Calculated properties

Formula	Symmetry	System	Theory	Remark	Result
Ge2Ga2S5	P-3m1, No. 164	-	WC	-	DOS near EF (about ±0.2 eV) 0.102 states/eV per atom
WMoReS6	-	sheet, +2.4% uniaxial strain in its plane, at right angles to a shortest lattice vector	DFT-PBEsol	-	DOS near EF (about ±0.2 eV) 0.454 states/eV per atom; strain-induced change in total energy 4.630 meV per atom; uniaxial membrane stress (negative in compression) 2.281 N/m
LuScSi2O7	C2, No. 5	-	DFT-HSE06	-	computed smallest direct gap 6.720 eV
CoPtGe2	P21, No. 4	-	MACE-MPA-0 (machine-learned potential)	doubtful: it relaxed to a cell whose proportions differ from the given one's by over 8%	lowest Γ-point phonon frequency excluding acoustic modes (imaginary reported as negative) 58.28 cm⁻¹
HfSnGe2O8	Cmm2, No. 35	biaxially strained by -2.4% in the (010) plane	DFT (LDA)	-	reciprocal of the direction-averaged inverse hole effective mass 1.633 m₀
SnSSe	-	isolated sheet	HSE03	doubtful	CBM depth below vacuum 4.9 eV
TaGeSi	P3212, No. 153	-	PET-OMat-S (machine-learned potential)	-	formation energy -0.3 eV atom⁻¹
In4AlAs5	I-4m2, No. 119	-2.4% uniaxial deformation along [100]	MACE-MPA-0 (machine-learned potential)	-	average volume per atom 28 Å3/atom